Calculated properties

SmNi4Ge [Cmmm, No. 65] / DFT-PBE / ρ 8.78 g/cc / energy relative to the most stable decomposition products -34 meV/atom / electronic density of states at the Fermi level N(EF) 0.73 per eV per atom
Mg7Ag [C2/m] / DFT-r2SCAN / ρ 2.73 g/cc / energy relative to the most stable decomposition products 48 meV/atom / atomisation energy per atom 1.88 eV/atom / electronic density of states at the Fermi level N(EF) 0.34 per eV per atom
TlVF3 [Pm-3m, No. 221] / r2SCAN+U / ρ 7.05 g/cc / energy relative to the most stable decomposition products -13 meV/atom
CuPdO2 [I4122, No. 98] / DFT-r2SCAN / ρ 7.24 g/cc / energy relative to the most stable decomposition products -33 meV/atom / atomisation energy per atom 4.13 eV/atom
Ga2Si4O11 [P1, No. 1] / r2SCAN+rVV10 / ρ 3.19 g/cc / atomisation energy per atom 6.05 eV/atom
CsCuSe3 [C2/c] / r2SCAN+rVV10 / ρ 5.02 g/cc / energy relative to the most stable decomposition products 46 meV/atom / atomisation energy per atom 3.17 eV/atom
CoAlF6 [P-1] / r2SCAN+U / ρ 3.71 g/cc
K3RhF6 [Fm-3m, No. 225] / DFT-r2SCAN / ρ 3.23 g/cc / atomisation energy per atom 3.92 eV/atom
HfNiBe [Pnma, No. 62] / DFT-r2SCAN / ρ 10.36 g/cc / energy relative to the most stable decomposition products 19 meV/atom / atomisation energy per atom 5.35 eV/atom / electronic density of states at the Fermi level N(EF) 0.55 per eV per atom
Lu3O3ClF2 [P-3m1, No. 164] / DFT-PBE / ρ 7.73 g/cc / energy relative to the most stable decomposition products 24 meV/atom / atomisation energy per atom 6.37 eV/atom
Li4Cr3O8 [C2, No. 5] / r2SCAN+U / ρ 3.90 g/cc / energy relative to the most stable decomposition products 107 meV/atom
K2ReBr6 [I4/m, No. 87] / r2SCAN+rVV10 / ρ 4.54 g/cc / energy relative to the most stable decomposition products -74 meV/atom / atomisation energy per atom 3.26 eV/atom; vs experimental value: K2ReBr6 (J1_1 type, Fm-3m): density = 4.4 g/cm³ (X-ray density)